hydroxylated wurtzite ZnO(0001) surface with 5.6 OH per nm² in bridge sites, Ga atom (in C4H10Ga; bonded to 2 C, and to 2 O of the surface) of reacted GaEt3 (split into C4H10Ga (on O) and C2H5 (on Zn)), coverage 0.92 per nm² by r2SCAN ΔSCF on r2SCAN+rVV10 geometries (remark: not checked against measurements; the slab has an unscreened polarization field; other products may be lower) -> ΔE_B(Ga 2p3/2) referenced to Ga bonded to 3 C in gas-phase Ga(C2H5)3 -2.96 eV, initial-state part of the Ga 2p3/2 shift (relative to Ga bonded to 3 C in gaseous GaEt3) -2.13 eV, final-state (screening) part of the Ga 2p3/2 shift (relative to Ga bonded to 3 C in gaseous GaEt3) -0.83 eV
GaN (gallium nitride), Mo_i center, charge +3, spin 3/2, about Cs symmetry, nucleus: N with 3 Ga at 1.95 to 1.98 Å and 1 Mo at 2.04 Å, 2.04 Å from the atom with the most spin by HSE -> ¹⁴N A-tensor eigenvalue of smallest magnitude 1.54 MHz, nitrogen-14 hyperfine interaction tensor eigenvalue with the middle absolute value -2.54 MHz, ¹⁴N hyperfine A-tensor eigenvalue with the largest absolute value 3.12 MHz, part of the ¹⁴N hyperfine constant a_iso due to core-electron spin polarization -2.82 MHz
elementary step N2H4* → 2 NH2* over Ir(111) in the presence of 1.9 coadsorbed acac ligands per nm², 1.61 nm² cell, acac: acetylacetonate by rev-vdW-DF2 (remark: this method missed its lab check on clean surfaces' barriers; any barrier to entering the layer is left out) -> apparent activation barrier, referenced to the gas-phase reactant -1.41 eV
hydroxyl-covered monoclinic HfO2(-111) with OH densities of 2.3 nm⁻² (terminal) and 2.3 nm⁻² (bridging), O atom (in C6H14O2Ti; bonded to C and Ti) of the adsorbed product of the step O-H* + O-Ti(OiPr)3* → (O)2Ti(OiPr)2* + iPrOH (earlier: Ti(OiPr)4 binds at O-H and loses OiPr as iPrOH), coverage 0.76 per nm² by r2SCAN ΔSCF on r2SCAN+rVV10 geometries (remark: its lab check passed, but had no case like this; the product may have lower forms) -> binding energy E_b of the oxygen 1s level with respect to the vacuum level of the surface without adsorbates (calibrated to one measured line) 536.23 eV, O 1s core-level shift with respect to the substrate line 1.02 eV, initial-state contribution to the O 1s core-level shift relative to the substrate peak 0.57 eV, final-state term of ΔE_B(O 1s) relative to the substrate peak 0.45 eV
a-InGaO (In:Ga = 1:5), O atom (bonded to 3 Ga; 1.71 Å from the defect) at interstitial H (charge +1; as a hydroxyl; nearest metals Ga at 2.2 Å, Ga at 2.5 Å, In at 2.6 Å, Ga at 2.8 Å and Ga at 3.0 Å) by r²SCAN (remark: not checked against measurements; a learned potential made the glass; without the cell's charged background, about 0.2 eV higher per unit of positive charge; with the core hole its sign may differ) -> initial-state contribution to the O 1s binding energy shift from the average over O atoms in the defect-free film 1.17 eV, O 1s BE shift (initial state only, same atom, defective minus pristine) 0.35 eV
Zr at the Σ19 (116) symmetric tilt grain boundary about [1-10] in bcc Mo, one solute atom per 0.61 nm² by r²SCAN (remark: this method missed its lab check) -> E_seg,min (from a bulk Mo substitutional site, negative if bound) -1.42 eV
Si(100)-(2×1), with one F on each dimer atom, one impact of a neutral 5 eV H atom, incident along the normal, aimed at a point 0.1 Å from the highest Si atom, on a line that passes 0.59 Å from F 1.5 Å above the top and 0.10 Å from Si at the top, slab at 0 K by r2SCAN molecular dynamics (remark: not checked against measurements; the total energy wasn't well conserved; one trajectory, not a mean) -> outgoing kinetic energy of the scattered hydrogen projectile 2.95 eV, H energy retention on reflection 58.9 %
diffusion of Ag along the coincidence interface between Rh(111) and Ti-terminated TiN(111), matched at 16:13 surface cells, rotated by 13.9°, TiN strained by -0.4% and -0.4% by RPBE (remark: the same calculation in r2SCAN missed its lab check; an idealized interface; metastable, as the host can rebuild around the defect) -> segregation energy relative to the most stable site in bulk Rh (negative = favourable) -0.33 eV
atomic Cl on the Ni-terminated δ-Ni2Si(100) surface, axes b < a < c, 1.9 Cl atoms/nm², most stable site by rev-vdW-DF2 -> Cl height above the topmost atoms of the clean surface 1.66 Å, d_min(Cl–Ni) 2.29 Å, partial charge on Cl from Bader analysis -0.47 e
bare (100)-oriented TiN surface, ordered monolayer of the sulfonic acid C18H38O3S (R-SO3H → RSO3* + ½ H2, R = octadecyl), 3.74 molecules per nm², 1 per cell by rev-vdW-DF2 (remark: this kind of calculation missed its lab check; such changes were mostly too negative) -> work function shift relative to the uncoated surface 1.06 eV
orthorhombic PdSi (palladium silicide) [Pnma], suspended (001)-oriented film, 1.23 nm in thickness,, 16 atomic layers, both faces Si-terminated and cut 0.73 Å above the next Pd layer, 300 K, current along [100] by r²SCAN (remark: not checked against measurements) -> ballistic-limit G/W (chemical potential shift Δμ = -0.2 eV) 5.03 G₀/nm, ballistic-limit G/W (chemical potential shift Δμ = -0.1 eV) 5.18 G₀/nm, ballistic-limit G/W (chemical potential shift Δμ = +0.1 eV) 8.31 G₀/nm, ballistic-limit G/W (chemical potential shift Δμ = +0.2 eV) 8.53 G₀/nm
In-Ga-Zn oxide (amorphous, 2:3:1 metal atomic ratio), Zn atom (bonded to 4 O; 3.46 Å from the defect) at an O vacancy (charge 0; the missing O was bonded to 1 In and 2 Ga; nearest metals In at 1.3 Å, Ga at 1.8 Å, Ga at 2.4 Å, In at 3.3 Å and Zn at 3.5 Å) by LAK on r2SCAN geometries (remark: such values missed their lab check; a learned potential made the glass) -> ⁶⁷Zn quadrupole coupling C_Q (eQV_zz/h) -19.9 MHz
amorphous In-Ga-Zn oxide (In:Ga:Zn = 1:3:6), O atom (neighbours Zn at 1.95 Å (which has 4 O), In at 2.11 Å (6 O), In at 2.13 Å (5 O)), defect-free, quenched sample 7 by r²SCAN (remark: not checked against measurements; a learned potential made the glass) -> initial-state contribution to the O 1s binding energy shift from the average over O atoms in the defect-free film -0.92 eV
β-Si3N4(0001) with 6.0 NH2 and 6.0 NH per nm², N atom (in C2H10N3Si; bonded to 2 C and Si) of the adsorbed product of the step N-SiH(NMe2)2* + N2H4 → N-SiH(NMe2)(NHNH2)* + HNMe2 (earlier: SiH(NMe2)3 binds at N-H and loses NMe2 as HNMe2), coverage 0.67 per nm² by r2SCAN on r2SCAN+rVV10 geometries (remark: the product may have lower forms) -> initial-state Bader charge of N (no core hole) -1.54 e, Bader charge of N with the core hole (hole charge included) -1.32 e, screening electrons gained by the adsorbate with the core hole (Bader count, which overstates charge transfer) 0.11
the reaction CHC* → C2* + H* on Al/Cu-terminated η2-CuAl(001) (axes b < c < a) by rev-vdW-DF2 -> d_TS(C-H), breaking bond 1.77 Å, rigid-slab imaginary frequency at the first-order saddle point, given as a positive number 719 cm-1, Q_ads^TS (Bader, net) -2.18 e, ΔZPE‡ (forward) -0.11 eV
amorphous-phase InGaZnO4, O atom (bonded to 1 In, 1 Ga and 2 Zn; 2.76 Å from the defect) at an O vacancy with one H 2.3 Å away (charge -1; as H on metal; the missing O was bonded to 3 In and 1 Ga; the metals nearest to the vacant site are In at 1.9 Å, In at 1.9 Å, Ga at 2.1 Å, In at 2.6 Å and Ga at 3.6 Å) by HSE06 on r2SCAN geometries (remark: such values missed their lab check; a learned potential made the glass; it may ionize in a larger cell; metals trap two of the electrons, and in HSE06 such forms are almost never as stable as charge +1) -> ¹⁷O quadrupolar coupling constant C_Q 1.50 MHz
gaseous NiCpH, name: (cyclopentadienyl)hydridonickel by binary-encounter-Bethe (BEB) theory on G0W0 levels//ωB97X-D3(BJ) (remark: not checked against measurements) -> maximum total electron-impact ionization cross section 15.2 Å², electron energy at the peak of the ionisation cross section 83 eV
non-crystalline Al2O3 layer over a non-crystalline InGaZn4O7 underlayer, added In atom (bonded to 5 O at 2.02 to 2.32 Å; 2.1 Å into the amorphous Al2O3 from the interface) at In on Al's site (charge 0; 2.1 Å into the amorphous Al2O3 from the interface) in a stack by HSE06 ΔSCF (remark: atoms' shifts narrowly missed their lab check; one small model of the interface; includes this model's interface dipole) -> ΔE_B(In 3d) referenced to the average line position inside the a-InGaZn4O7 layer without the defect 0.28 eV
defect complex of an oxygen vacancy and an added nitrogen atom near the a-Al2O3/a-InGaZnO4 heterointerface, 1.5 Å into the amorphous InGaZnO4 from interface 1 by HISS (remark: one site in one model; a nearby site is lower; a lower state of another sort isn't counted; a lower structure may be missing; the passivant doesn't stay bonded at the defect; includes a wider rearrangement of the stack; its depth differs with its charge; not checked against measurements) -> ΔE of the passivation reaction with N2 molecules as reference, E_F = midgap of a-InGaZnO4 (ΔE < 0 exothermic) 0.33 eV, defect passivation energy using NH3 precursor, 3/2 H2 released, mid-gap Fermi level of amorphous InGaZnO4 (negative = energy released) 1.56 eV
Cl diffusion in bulk fcc Ag by r²SCAN (remark: this method missed its lab check) -> Cl_Ag–V_Ag pair migration barrier 0.73 eV, migration barrier of the Cl interstitial or interstitialcy 0.27 eV
trigonal V2N (vanadium nitride) [P-31m], Ir_V center by PBEsol on r2SCAN geometries (remark: not checked against measurements) -> defect formation energy of dissolved Ir, chemical potentials fixed by bulk Ir and bulk V 2.74 eV
amorphous In-Ga-Zn oxide (In:Ga:Zn = 2:1:2), O atom (neighbours Zn at 1.95 Å (which has 4 O), Ga at 2.15 Å (5 O), In at 2.18 Å (6 O), In at 2.24 Å (6 O); 3.5 Å from the defect) at an O vacancy (charge 0; the missing O was bonded to 2 Ga and 1 Zn; nearest metals Ga at 1.3 Å, Zn at 1.9 Å, Ga at 2.7 Å, Zn at 2.8 Å and In at 3.4 Å) by HSE06 on r2SCAN geometries (remark: such values missed their lab check; a learned potential made the glass; includes a lasting rearrangement of the glass) -> ¹⁷O quadrupolar coupling constant C_Q -2.20 MHz, asymmetry parameter η of the electric field gradient tensor 0.64
hexagonal VN (vanadium nitride) [P-6m2], Si_i diffusion by r²SCAN -> Bader charge on Si in the most stable configuration 1.82 e, magnetic moment of Si in the lowest-energy state 0 μ_B, defect-induced volume change upon relaxation, lowest-energy state 15.0 Å3, shortest Si-N distance in the lowest-energy state 1.69 Å
aluminum and hydrogen co-doped monoclinic ZrO2 (P21/c) with cation-site and anion-site dopant fractions of 6.25% and 3.12% respectively, stress-free, one quasi-random Zr30Al2O62H2 cell by r2SCAN+rVV10 (remark: not checked against measurements) -> orientationally averaged ε_∞ 4.80
reaction Ru(C6H6)(tmm)* → Ru(cyclo[CCHCHCHCHCH])(tmm)* + H* on Ru(0001) precovered with 10.1 O per nm², 1.59 nm² cell, tmm: trimethylenemethane by harmonic transition-state theory on optB88-vdW//rev-vdW-DF2 (remark: the same calculation in rev-vdW-DF2 missed its lab check on clean surfaces' barriers; may be too fast, as any rise to the separated fragments isn't counted) -> log10 of the forward rate constant in s⁻¹ at 200 °C 3.9, log10 of the forward rate constant in s⁻¹ at 300 °C 5.5, log10 of the forward rate constant in s⁻¹ at 400 °C 6.7
gaseous TaCl5(CO), name: carbonylpentachlorotantalum by G0W0@ωB97X-D3(BJ)//ωB97X-D3(BJ) (remark: not checked against measurements) -> IE of occupied level 7, numbered from the top with degenerate levels merged 14.2 eV, IE of occupied level 8, numbered from the top with degenerate levels merged 14.6 eV, IE of occupied level 9, numbered from the top with degenerate levels merged 17.2 eV, IE of occupied level 10, numbered from the top with degenerate levels merged 18.2 eV, IE of occupied level 11, numbered from the top with degenerate levels merged 21.0 eV, IE of occupied level 12, numbered from the top with degenerate levels merged 24.8 eV
single interstitial Pd atom in a-Ru72B28, relaxed from the largest voids, mean over sites by r²SCAN (remark: a learned potential made the glass) -> net Bader charge on Pd at the saddle point of the lowest-barrier jump -0.22 e, volume assigned to palladium by Bader partitioning at the transition state of the lowest-activation-energy hop 14.2 Å3, magnetic moment on Pd at the transition state for the lowest-energy-barrier hop 0 μ_B, NN distance of Pd (saddle point, lowest-barrier hop) 2.15 Å
bixbyite In2O3, O_i–O_i center, charge -2, C1 symmetry, local vibrational mode: the 3rd highest of 5 by PBEsol at r2SCAN's lattice (remark: its lab check passed, but had no case like this) -> vibrational wavenumber in the harmonic approximation using a cell with 80 sites and a single k point 687 cm-1
4H-SiC [P6_3mc], complex formed by vanadium on the Si site and the H interstitial, 4H polytype, charge 0, spin 1, on the quasi-cubic site of Si, about Cs symmetry, nucleus: Si with 4 C at 1.84 to 1.89 Å, 3.12 Å from the atom with the most spin, mean of 2 alike by PBEsol on HSE06 geometries -> ∫(ρ↑ − ρ↓) dV over the atom's Voronoi cell 0.010 electrons
Ge, Bi_Ge–S_Ge center, at the measured lattice, charge -1, Cs symmetry, atom: the defect's S, with 2 Ge as neighbours by r²SCAN -> on-site force constant along the stiffest axis (all other atoms fixed) 13.5 eV/Å², middle eigenvalue of the on-site force-constant matrix with all other atoms held fixed 5.44 eV/Å², smallest eigenvalue of the on-site force-constant matrix with all other atoms held fixed 3.14 eV/Å²
H3PO4 attack on a Si(OSiH3)F2-OSiH3 cluster representing SiO2 with Si–O bond rupture in aqueous medium, 6 further explicit waters, etchant at 1 mol/L, associative path by LC-ωPBE-D3(BJ)/SMD//B3LYP-D4 (remark: this method missed its lab check) -> Gibbs free energy barrier at 25 °C (largest rise from the reactants or any preceding minimum) 67.5 kJ/mol, log10 k (Eyring, per bond, k in s⁻¹, 25 °C, 1 M etchant) 1.0
AlN (aluminum nitride), Ir_Al center, charge -2, spin 1, about C3v symmetry, nucleus: Al with 4 N at 1.83 to 1.93 Å, 3.09 Å from the atom with the most spin, mean of 6 alike by r2SCAN on HSE06 geometries (remark: the isotropic part lacks core polarization) -> isotropic hyperfine parameter a for ²⁷Al -3.15 MHz, ²⁷Al dipolar hyperfine coupling b (A_∥ = a_iso + 2b) 0.62 MHz